Within PBE0-D3(BJ)//ωB97X-D3(BJ), gaseous NbMe2⁻ (quintet, anion of: dimethylniobium) (remark: the singlet is spin-contaminated, so the true gap may differ much; a ground state's spin is unsure) is found to have a singlet energy relative to the quintet (without ZPE) of 0.53 eV. Sn on W's site in amorphous WN (mean over sites) was studied in RPBE on r2SCAN geometries (remark: not checked against measurements; a learned potential made the glass; sites were chosen for an easy hop of the host's atom), where its vacancy-mediated migration barrier into an adjacent W vacancy equals 0.27 eV. Within PBE0-D3(BJ)/SMD//B3LYP-D4, the aqueous cleavage of the Si-O bond of SiH3-OSiH3 (a cluster model of hydrogen silsesquioxane) by HF2⁻ (3 further explicit waters, etchant at 1 mol/L, associative path) (remark: this method missed its lab check) is found to have a relative Gibbs energy of the pre-reactive complex (25 °C, separated reactants as zero) of 34.0 kJ/mol, a ΔG(separated reactants → TS1) for Si-F formation with 2 H transfers at 25 °C of 64.8 kJ/mol, a free energy of the adduct intermediate relative to the isolated reactants at 25 °C of 34.0 kJ/mol, a ΔG(TS2, Si–O cleavage + 2 H transfers) vs. separated reactants at 25 °C of 42.2 kJ/mol and a Gibbs free energy change from the separated reactants to the product complex at 25 °C of 12.3 kJ/mol. GaAs (F-43m) with Cd replacing 1.56% of the Ga atoms (3.4×10²⁰ cm⁻³) (periodic dopants in charge state q = 0, undoped lattice parameters from r2SCAN, w/o SOC) was studied in LAK on r2SCAN geometries (remark: not checked against measurements), where its VBM energy of the doped crystal relative to the pristine VBM, after alignment at the host cores equals 0.082 eV, its valence-band-edge spectral weight after doping equals 90 %, its cadmium character of the valence band edge equals 2.7 %, its CBM shift upon doping, with host-core alignment equals 0.026 eV, its spectral weight retained by the conduction band edge equals 97 % and its Cd contribution to the conduction band minimum equals 0.1 %. tetragonal SnO₂ (P42/mnm) with 4.17% of the Sn atoms replaced by Sb (1.1×10²¹ cm⁻³) (periodic dopants in charge state q = 0, undoped lattice parameters from r2SCAN, w/o SOC) was studied in TASK on r2SCAN geometries (remark: not checked against measurements), where its VBM energy of the doped crystal relative to the pristine VBM, after alignment at the host cores equals -0.045 eV, its valence-band-edge spectral weight after doping equals 99 %, its antimony character of the valence band edge equals 0.0 %, its CBM shift upon doping, with host-core alignment equals -0.216 eV, its spectral weight retained by the conduction band edge equals 97 % and its Sb contribution to the conduction band minimum equals 6.2 %. H₃PO₄-mediated Si–N bond hydrolysis in Si(OH)₃–NHCH₃ (SiCN cluster model) in water (microsolvated by 3 extra waters, 1 mol/L etchant, associative route) was studied in r2SCAN-D4/SMD//B3LYP-D4 (remark: this method missed its lab check; ωB97M-V's Si-N barriers are far below those from measured etch rates), where its maximum Gibbs energy rise from the reactants or any on- or off-path minimum to a later transition state at 25 °C equals 37.9 kJ/mol and its log10(k_Eyring/s⁻¹) per bond at 25 °C with 1 mol/L etchant equals 6.2. The coherent twin boundary on (111) in Si in Fd-3m (under 2% compressive biaxial strain in the plane, repeated every 35 Å) was studied in TASK on r2SCAN geometries (remark: not checked against measurements; a shift away from the gap comes only from the repetition), where its computed bandgap narrowing equals -0.045 eV, its valence band edge shift with respect to the perfect crystal equals 0.027 eV and its conduction-band-edge shift with respect to the defect-free crystal, ΔE_CBM equals 0.072 eV. an isolated slab of 8 cation layers cleaved from bulk rutile SnO₂ (P42/mnm) along the (001) plane (no adsorbates) was studied in one-shot HSE06 on r2SCAN+rVV10 orbitals and geometries (remark: not checked against measurements; the k-mesh can miss a band edge), where its ionization energy averaged over both surfaces equals 7.60 eV. Within optB88-vdW//rev-vdW-DF2, Ru(chd) adsorbed on Ru(0001) precovered with 1.9 C6H6 per nm² (1.59 nm² cell, chd: 1,3-cyclohexadiene) (remark: the same calculation in rev-vdW-DF2 missed its lab check on clean surfaces; the clean surface's cell may differ in width) is found to have a weakening of adsorption relative to the clean surface (positive if weaker) of 0.39 eV. the gas-phase ion-pair formation e⁻ + InEtCl2 → InEtCl⁺ + Cl⁻ + e⁻ was studied in ωB97M-V//ωB97X-D3(BJ) (remark: not checked against measurements), where its thermodynamic energy threshold E_thr at 0 K equals 7.17 eV. Within RPBE, Pd_4 on NH-terminated TiN(111), NH filling every site of the next N layer (non-reacted adsorption configuration) (remark: the same calculation in r2SCAN+rVV10 missed its lab check; a lower flat form between the capping groups may have been missed; an idealized termination) is found to have an energy of the heaped or upright form less the flat-lying form of -0.53 eV. Within transition-state theory on rev-vdW-DF2//r2SCAN+rVV10, MoCl5 adsorbed on a full inhibitor layer of pyrrole (bound by pyrrole → C4H4N* + ½ H2; 4.6 per nm²), less one molecule per cell, on pristine Mo(110) (A = 1.54 nm², P = 10 Pa) (remark: not checked against measurements; the inhibitors move aside, over an unknown barrier; with estimated vibrations) is found to have a log₁₀ of the equilibrium fractional surface coverage of the undissociated molecule at 400 °C, reactions excluded of 0.0. Within RPBE//r2SCAN+rVV10, the etch step *IrCl3 + *Cl → IrCl4(g) (the Ir is an adatom, and takes Cl from the terrace) on Ir(111) with 5.9 Cl/nm² on the terrace (A = 1.02 nm² per surface cell) (remark: not checked against measurements; the open-shell product is less sure) is found to have a reaction energy with the separated products as the final state of 1.87 eV, an energy of the desorbed gaseous product relative to its adsorbed state of 1.29 eV and an E_des of the product from its lowest-energy adsorbed state found of 1.57 eV. an unsupported (112) thin film of I41/amd anatase TiO₂ with a thickness of 6 metal-atom layers (+2% in-plane biaxial strain, unpassivated) was studied in r2SCAN+rVV10 (remark: not checked against measurements; these methods wrongly put other TiO2 phases below rutile), where its energy relative to the bulk rutile (P42/mnm) phase without strain equals 365.5 meV per cation and its energy of the equally strained crystal that it was cut from relative to the bulk rutile (P42/mnm) phase without strain equals 16.1 meV per cation. Within LAK on r2SCAN geometries, an H atom (of a hydroxyl; nearest O at 1.005 and 1.66 Å; its O has In at 2.13 Å (which has 5 O), In at 2.13 Å (6 O), In at 2.53 Å (3 O)) at interstitial H (charge -1; as a hydroxyl; nearest metals In at 2.6 Å, In at 2.6 Å, Ga at 2.6 Å, In at 3.0 Å and In at 3.1 Å) in amorphous In-Ga-Zn-O (In:Ga:Zn = 2:1:1) (remark: such values missed their lab check, which had only other elements; a learned potential made the glass; it may ionize in a larger cell; metals trap two of the electrons, and in HSE06 such forms are almost never as stable as charge +1; includes a lasting rearrangement of the glass) is found to have a ²H QCC (C_Q) of 0.181 MHz and a quadrupolar asymmetry of 0.06. Within B3LYP-D4/C-PCM with no outer waters, the dication [Ni(C₃H₄N₂)₂(H₂O)₄]²⁺ in water (octahedral, triplet, ligand bound by 2 ring N, protonated at ring N ×2; ligand, in any protonation state: imidazole) is found to have a maximum harmonic vibrational wavenumber of 3831 cm^-1. Within rev-vdW-DF2, Rh(CH₂CHCH₂)(CH₂CCH₂)* → Rh(CH₂CHCH₂)* + CH₂CCH₂* on Si-terminated RhSi(011) (MnP-type, b < a < c) (remark: this method puts whole depositions too far uphill) is found to have a ΔE_rxn (species adsorbed separately) of 0.02 eV. the first-order saddle point on the gas-phase ligand-exchange pathway from SiH₂I₂ + SiH₂Cl₂ to SiHClI₂ + SiH₃Cl (singlet pathway) was studied in ωB97X-D3(BJ), where its r_Si–H (forming bond) equals 1.63 angstrom and its Si–H Mayer bond order (forming bond) equals 0.42. One Kr atom in amorphous phase of Al₂O₃ (at the saddle point of the hop through one cell's limiting aperture, a ring window of 5 Al and 5 O atoms, centered 1.22 Å from the closest atom of the undeformed glass, nearest contact Kr–O 2.44 Å) was studied in r2SCAN+rVV10 (remark: a learned potential made the glass; bonds of the glass change), where its net Bader charge of the krypton atom equals -0.05 e, its largest atomic displacement u_max (glass atoms only) equals 1.54 angstrom, its strain energy stored in the glass equals 2.69 eV and its strain energy remaining after removal of the gas equals 0.27 eV. Within rev-vdW-DF2, Rh(acac) adsorbed on Rh(211) (acac: acetylacetonate) is found to have a net Bader charge of the adsorbate of -0.19 e, a Δφ on adsorption at 1.07 nm² per adsorbate of -0.73 eV and a highest-frequency harmonic mode of the adsorbate of 3060 cm^-1. Within transition-state theory on ωB97M-V//r2SCAN+rVV10, the reaction [C6H6N]* + HfCp2Cl2 → Cl* + [C6H6N]Hf(C5H5)2Cl (HfCp2Cl2 = dichlorobis(cyclopentadienyl)hafnium) at a full inhibitor layer of aniline (bound by aniline + OH* → C6H6N* + H2O; 4.2 per nm²) on amorphous HfO2 with 6.7 OH per nm² (1.19 nm² cell, gas at 10 Pa) (remark: not checked against measurements; one patch of a glass that a learned potential made; with estimated vibrations) is found to have a kB T² d ln k/dT for the reaction from the adsorbed state at 250 °C of 1.81 eV, a log10 of the rate constant from the adsorbed state in s⁻¹ at 250 °C of -4.0, a log10(k_rev/s⁻¹) at 250 °C of -3.2, an Ea for desorption of the gaseous product (Arrhenius, 250 °C) of 1.24 eV, a log10(k_des/s⁻¹) of the gaseous product at 250 °C of 5.9 and a log10 γ (γ = reaction probability per collision) at 250 °C of -14.4. Within HSE06 on r2SCAN geometries, a Zn atom (bonded to 5 O at 1.95 to 2.18 Å) in amorphous Ga-Zn-O with Ga:Zn = 5:1 (pristine structure from quench run 1) (remark: such values missed their lab check; a learned potential made the glass) is found to have a ⁶⁷Zn C_Q of 21.4 MHz. The Sb(Se) defect in 2H-WSe₂ was studied in DD-RSH-CAM, where its Sb–W nearest-neighbour bond length for charge 0 equals 2.71 angstrom and its off-center displacement of Sb (charge state 0) equals 0.28 angstrom. Mo vacancy in Al5Mo in R-3c was studied in RPBE + defect scattering theory (remark: not checked against measurements), where its direction-averaged residual resistivity per atomic percent in the dilute limit equals 89.7 μΩ cm per at.%. Within r2SCAN ΔSCF, an O atom (of a hydroxyl; neighbours In at 2.18 Å (which has 6 O), In at 2.20 Å (5 O), Zn at 2.33 Å (5 O); H at 0.983 Å; 0.98 Å from the defect) at interstitial H (charge +1; as a hydroxyl; nearest metals In at 2.5 Å, In at 2.7 Å, Zn at 2.8 Å, In at 2.9 Å and In at 3.0 Å) in amorphous In-Ga-Zn-O (In:Ga:Zn = 5:1:3) (remark: a learned potential made the glass; without the cell's charged background, about 0.2 eV higher per unit of positive charge) is found to have an oxygen 1s core-level binding energy minus its mean value in the film without defects of 1.68 eV. The reaction [C4H9S]* + Ru(tmm)(CO)3 → [C4H9S]Ru(tmm)(CO)2* + CO (Ru(tmm)(CO)3 = tricarbonyl(trimethylenemethane)ruthenium) at a full inhibitor layer of butanethiol (bound by BuSH + OH* → C4H9S* + H2O; 3.8 per nm²) on non-crystalline RuO₂ skin on Ru(0001) carrying 3.8 OH groups per nm² (native oxide of ruthenium, modelled) (A = 1.57 nm², P = 10 Pa) was studied in transition-state theory on rev-vdW-DF2//r2SCAN+rVV10 (remark: not checked against measurements; its electronic state is in doubt; one patch of a glass that a learned potential made; with estimated vibrations), where its log10 of the net turnover frequency in s⁻¹ at 150 °C, neglecting competing reactions equals -18.5, its log10 of the net turnover frequency in s⁻¹ at 250 °C, neglecting competing reactions equals -15.2 and its log10 of the net turnover frequency in s⁻¹ at 350 °C, neglecting competing reactions equals -12.9. loss of S⁻ from gaseous PtS⁻ leaving a neutral Pt atom was studied in ωB97M-V//ωB97X-D3(BJ) (remark: not checked against measurements; unsure, as CCSD(T) disagrees; includes a large, rough spin-orbit shift; a ground state's spin is unsure), where its D(0 K) equals 3.70 eV. Tricarbonyl(trimethylenemethane)ruthenium adsorbed on a full inhibitor layer of acetylacetone (enol) (bound by Hacac → C5H7O2* + ½ H2; 2.7 per nm²) on bare Cu(111) (1.48 nm² cell, gas at 10 Pa) was studied in transition-state theory on optB88-vdW//r2SCAN+rVV10 (remark: not checked against measurements; it binds more strongly between the inhibitors; rates may be too high at low temperature; with estimated vibrations), where its log₁₀ of the equilibrium fractional surface coverage of the undissociated molecule at 250 °C, reactions excluded equals -9.6. The Zr(Ag) defect in Ag in Fm3̄m, no. 225 was studied in LAK + defect scattering theory, where its dρ_0/dc (c → 0) equals 12.6 μΩ cm per at.%. Within LAK on r2SCAN geometries, an O atom (bonded to 1 In and 3 Zn; 3.64 Å from the defect) at interstitial H (charge -1; as H on metal; nearest metals Zn at 1.7 Å, Zn at 1.7 Å, Zn at 1.8 Å, In at 2.9 Å and Zn at 3.3 Å) in amorphous In-Ga-Zn-O (In:Ga:Zn = 5:1:6) (remark: such values missed their lab check; a learned potential made the glass; usually not the lowest form at this charge; includes a lasting rearrangement of the glass) is found to have a ¹⁷O C_Q of 2.26 MHz. CH₄ on amorphous SiO₂ carrying OSiMe3 and OH at 2.1 and 2.1 per nm², respectively (intact molecule, surface coverage 0.69 nm^-2) was studied in r2SCAN+rVV10 (remark: one small patch, and a learned potential made the glass; the surface is metastable, as it has a lower form), where its net Bader charge of the adsorbate equals 0.00 e and its adsorbate-induced shift of the vacuum level equals 0.01 eV. Arsenic-site bromine in zinc-blende GaAs in F-43m, no. 216 (q = +2, defect density 1×10²⁰ cm⁻³, without phonon-carrier scattering) was studied in HSE06 (partly with r2SCAN force constants) + T-matrix and Boltzmann transport (remark: the same calculation in r2SCAN missed its lab check on dopants that give free carriers; the defect's scattering is probably a little low), where its phonon thermal conductivity at 300 K with defect-induced force-constant changes but no mass difference equals 25.5 W m⁻¹ K⁻¹.